First-principles data

* hydroxylated α-cristobalite SiO2(101) (single silanols, 4.9 OH/nm²), band of the skeletal bend at C bonded to three C and Ru (mixed with the symmetric Ru-C stretch of C bonded to three C and Ru; C-C stretch of CH3 bonded to C; the 2nd highest in wavenumber of 4 such; one mode per cell) at the reacting site after the step O-H* + Ru(EtCp)(dmpd) → O-Ru(dmpd)* + EtCpH (dmpd = 2,4-dimethylpentadienyl), 1.6 nm² cell: rev-vdW-DF2 (remark: such values missed their lab check in r2SCAN+rVV10; the product may have lower forms) harmonic wavenumber 595 cm-1